Calculated properties

Task: estimate the r2SCAN with semicore states result for an O atom (bonded to 2 In, 1 Ga and 1 Zn at 1.91 to 2.49 Å) in amorphous In-Ga-Zn oxide (In:Ga:Zn = 1:2:1) (defect-free, quenched sample 4) (remark: such values missed their lab check; a learned potential made the glass; the sign means little, as η is near 1).
Answer: ¹⁷O quadrupole coupling constant (C_Q) -3.09 MHz

Q: What does HSE06 on r2SCAN geometries give for an O atom (bonded to 2 In and 1 Ga; 2.62 Å from the defect) at interstitial H (charge +1; as a hydroxyl; nearest metals Ga at 2.3 Å, Zn at 2.5 Å, Zn at 2.9 Å, In at 3.0 Å and In at 3.1 Å) in amorphous indium gallium zinc oxide with an atomic ratio of In:Ga:Zn = 2:2:1 (remark: such values missed their lab check; a learned potential made the glass)?
A: The ¹⁷O quadrupole coupling constant (C_Q) is -3.67 MHz.

Task: estimate the HSE06 on r2SCAN geometries result for an O atom (neighbours Zn at 1.95 Å (which has 4 O), Zn at 1.95 Å (4 O), Zn at 2.02 Å (4 O), Zn at 2.04 Å (4 O); 3.45 Å from the defect) at an O vacancy (charge 0; the missing O was bonded to 1 In, 1 Ga and 1 Zn; nearest metals Zn at 1.4 Å, Ga at 1.7 Å, In at 1.9 Å, Zn at 2.8 Å and Zn at 3.4 Å) in low-density amorphous InGaZnO$_{4}$ (5.53 g/cm³) (remark: such values missed their lab check; a learned potential made the glass).
Answer: ¹⁷O quadrupole coupling constant (C_Q) 3.31 MHz and EFG asymmetry parameter η 0.47

Task: estimate the r2SCAN result for an O atom (bonded to 1 In and 3 Zn; 2.78 Å from the defect) at an O vacancy holding one H (charge -1; as H on metal; the missing O was bonded to 3 In and 1 Zn; nearest metals In at 1.7 Å, In at 2.3 Å, In at 2.5 Å, In at 2.5 Å and Zn at 3.5 Å) in In-Zn-O in the amorphous phase (In:Zn at. ratio 1:1) (remark: such values missed their lab check; a learned potential made the glass; it may ionize in a larger cell; metals trap two of the electrons, and in HSE06 such forms are almost never as stable as charge +1).
Answer: ¹⁷O quadrupole coupling constant (C_Q) -1.73 MHz and EFG asymmetry parameter η 0.47

Q: What does r2SCAN give for an O atom (bonded to 2 Ga and 1 Zn; 3.54 Å from the defect) at an O vacancy (charge 0; the missing O was bonded to 2 Ga and 1 Zn; nearest metals Ga at 1.5 Å, Ga at 1.8 Å, Zn at 2.7 Å, Ga at 3.4 Å and Zn at 3.5 Å) in amorphous indium gallium zinc oxide with an atomic ratio of In:Ga:Zn = 1:3:2 (remark: such values missed their lab check; a learned potential made the glass)?
A: The ¹⁷O quadrupole coupling constant (C_Q) is 4.50 MHz and the EFG asymmetry parameter η is 0.44.

Q: What does r2SCAN give for an O atom (bonded to 3 In and 1 Ga; 3.86 Å from the defect) at an O vacancy (charge +2; the missing O was bonded to 4 In; nearest metals In at 2.4 Å, In at 2.6 Å, In at 2.6 Å, In at 2.7 Å and Ga at 3.8 Å) in amorphous indium gallium zinc oxide with an atomic ratio of In:Ga:Zn = 3:2:1 (remark: such values missed their lab check; a learned potential made the glass)?
A: The ¹⁷O quadrupole coupling constant (C_Q) is -2.71 MHz and the EFG asymmetry parameter η is 0.57.

Q: What does r2SCAN give for an O atom (bonded to 1 In, 1 Ga and 1 Zn; 3.02 Å from the defect) at an O vacancy holding one H (charge +1; as H on metal; the missing O was bonded to 1 In, 1 Ga and 1 Zn; nearest metals Ga at 1.7 Å, Zn at 2.1 Å, In at 2.1 Å, In at 3.6 Å and In at 3.8 Å) in amorphous In-Ga-Zn oxide (In:Ga:Zn = 2:1:1) (remark: such values missed their lab check; a learned potential made the glass)?
A: The ¹⁷O quadrupole coupling constant (C_Q) is 5.94 MHz and the EFG asymmetry parameter η is 0.21.

Task: estimate the r2SCAN result for an O atom (bonded to 2 In and 1 Ga; 2.52 Å from the defect) at interstitial H (charge -1; as a hydroxyl; nearest metals Ga at 2.4 Å, Ga at 2.5 Å, Ga at 2.5 Å, Ga at 2.8 Å and In at 2.9 Å) in In-Ga-O in the amorphous phase (In:Ga at. ratio 1:1) (remark: such values missed their lab check; a learned potential made the glass; it may ionize in a larger cell; metals trap two of the electrons, and in HSE06 such forms are almost never as stable as charge +1; includes a lasting rearrangement of the glass).
Answer: ¹⁷O quadrupole coupling constant (C_Q) 4.99 MHz and EFG asymmetry parameter η 0.21

Task: estimate the r2SCAN result for an O atom (bonded to 2 In and 2 Ga at 1.92 to 2.61 Å) in In-Ga-O in the amorphous phase (In:Ga at. ratio 3:1) (pristine, quenched model 4) (remark: such values missed their lab check; a learned potential made the glass).
Answer: ¹⁷O quadrupole coupling constant (C_Q) -2.10 MHz and EFG asymmetry parameter η 0.43

Q: What does LAK on r2SCAN geometries give for an O atom (bonded to 2 In and 2 Zn; 3.56 Å from the defect) at interstitial H (charge -1; as a hydroxyl; nearest metals Ga at 2.5 Å, Zn at 2.7 Å, In at 2.8 Å, Ga at 3.4 Å and Zn at 3.6 Å) in amorphous indium gallium zinc oxide with an atomic ratio of In:Ga:Zn = 1:1:4 (remark: such values missed their lab check; a learned potential made the glass; metals trap two of the electrons, and in HSE06 such forms are almost never as stable as charge +1; includes a lasting rearrangement of the glass)?
A: The ¹⁷O quadrupole coupling constant (C_Q) is 2.29 MHz.

Q: What does LAK on r2SCAN geometries give for an O atom (bonded to 1 In and 3 Zn; to 1 In and 2 Zn without the defect; 3.51 Å from the defect) at interstitial H (charge -1; as a hydroxyl; nearest metals Zn at 2.5 Å, Zn at 2.5 Å, In at 2.5 Å, Zn at 2.6 Å and Zn at 2.8 Å) in In-Zn-O in the amorphous phase (In:Zn at. ratio 1:2) (remark: such values missed their lab check; a learned potential made the glass; metals trap two of the electrons, and in HSE06 such forms are almost never as stable as charge +1)?
A: The ¹⁷O quadrupole coupling constant (C_Q) is 1.66 MHz.

Task: estimate the LAK on r2SCAN geometries result for an O atom (bonded to 1 In, 1 Ga and 2 Zn at 1.87 to 2.20 Å) (the lower in coupling of 2 such) in amorphous indium gallium zinc oxide with an atomic ratio of In:Ga:Zn = 3:1:2 (pristine, quenched model 6) (remark: such values missed their lab check; a learned potential made the glass).
Answer: ¹⁷O quadrupole coupling constant (C_Q) -2.03 MHz

Q: What does HSE06 on r2SCAN geometries give for an O atom (bonded to 1 Ga and 2 Zn; 3.62 Å from the defect) at interstitial H (charge -1; as a hydroxyl; nearest metals Zn at 2.3 Å, Zn at 2.4 Å, Ga at 2.4 Å, Zn at 2.7 Å and Zn at 2.9 Å) in amorphous indium gallium zinc oxide with an atomic ratio of In:Ga:Zn = 1:3:6 (remark: such values missed their lab check; a learned potential made the glass; metals trap two of the electrons, and in HSE06 such forms are almost never as stable as charge +1)?
A: The ¹⁷O quadrupole coupling constant (C_Q) is 5.83 MHz.

Task: estimate the HSE06 on r2SCAN geometries result for an O atom (bonded to 3 In; to 4 In without the defect; 2.55 Å from the defect) at interstitial H (charge +1; as a hydroxyl; nearest metals In at 2.5 Å, In at 2.6 Å, In at 2.7 Å, In at 2.9 Å and In at 3.1 Å) in amorphous In-Ga-Zn oxide (In:Ga:Zn = 10:1:1) (remark: such values missed their lab check; a learned potential made the glass; includes a lasting rearrangement of the glass).
Answer: ¹⁷O quadrupole coupling constant (C_Q) 4.53 MHz

Q: What does HSE06 on r2SCAN geometries give for an O atom (bonded to 1 In and 3 Zn; 3.40 Å from the defect) at an O vacancy holding two H (charge +2; as one H on metal and a hydroxyl; the missing O was bonded to 3 In and 1 Zn; nearest metals Zn at 2.1 Å, In at 2.1 Å, In at 2.2 Å, In at 2.7 Å and Zn at 2.8 Å) in In-Zn-O in the amorphous phase (In:Zn at. ratio 1:3) (remark: such values missed their lab check; a learned potential made the glass)?
A: The ¹⁷O quadrupole coupling constant (C_Q) is -1.45 MHz.

Task: estimate the LAK on r2SCAN geometries result for an O atom (bonded to 1 Ga and 3 Zn; 2.60 Å from the defect) at an O vacancy holding one H (charge -1; as H on metal; the missing O was bonded to 3 Ga; nearest metals Ga at 1.8 Å, Ga at 1.9 Å, Ga at 2.3 Å, Zn at 3.1 Å and Zn at 3.2 Å) in Ga-Zn-O in the amorphous phase (Ga:Zn at. ratio 1:1) (remark: such values missed their lab check; a learned potential made the glass; metals trap two of the electrons, and in HSE06 such forms are almost never as stable as charge +1).
Answer: ¹⁷O quadrupole coupling constant (C_Q) 2.66 MHz